BaSb2O6 (barium antimonate) (space group P-31m) was studied in r²SCAN (remark: without LO-TO splitting), where its highest phonon wavenumber at q = 0 (without LO–TO splitting) equals 661 1/cm.
C8H8Cl2CoN4 (space group I4122) was studied in r²SCAN+rVV10 (remark: without LO-TO splitting), where its highest phonon wavenumber at q = 0 (without LO–TO splitting) equals 3226 1/cm.
Within r²SCAN, EuK2F6 (space group Immm) (remark: without LO-TO splitting) is found to have a highest phonon wavenumber at q = 0 (without LO–TO splitting) of 402 1/cm.
Within r²SCAN, monoclinic zinc metasilicate pyroxene (remark: without LO-TO splitting) is found to have a highest phonon wavenumber at q = 0 (without LO–TO splitting) of 1066 1/cm.
Na2Pr4O2Cl9 (space group P21/m) was studied in r²SCAN (remark: without LO-TO splitting), where its highest phonon wavenumber at q = 0 (without LO–TO splitting) equals 521 1/cm.
Within r²SCAN+rVV10, InAlTe2 (space group I-42d) (remark: has imaginary modes; without LO-TO splitting) is found to have a highest phonon wavenumber at q = 0 (without LO–TO splitting) of 331 1/cm.
MoZnF6 (space group C2/m) was studied in r²SCAN+U (remark: has imaginary modes; without LO-TO splitting), where its highest phonon wavenumber at q = 0 (without LO–TO splitting) equals 658 1/cm.
PdLa4O7 (space group C2/m) was studied in r²SCAN (remark: has imaginary modes; without LO-TO splitting), where its highest phonon wavenumber at q = 0 (without LO–TO splitting) equals 559 1/cm.
NaI·2H2O (space group P-1) was studied in r²SCAN+rVV10 (remark: without LO-TO splitting), where its highest phonon wavenumber at q = 0 (without LO–TO splitting) equals 3635 1/cm.
Within r²SCAN, VMgAsO6 (space group P-31c) (remark: has imaginary modes; without LO-TO splitting) is found to have a highest phonon wavenumber at q = 0 (without LO–TO splitting) of 749 1/cm.
Ni2La2O5 (space group C2/c) was studied in PBEsol+U (remark: without LO-TO splitting), where its highest phonon wavenumber at q = 0 (without LO–TO splitting) equals 671 1/cm.
Within r²SCAN, VO(AsO4) (vanadyl arsenate) (space group Pnma) (remark: has imaginary modes; without LO-TO splitting) is found to have a highest phonon wavenumber at q = 0 (without LO–TO splitting) of 1091 1/cm.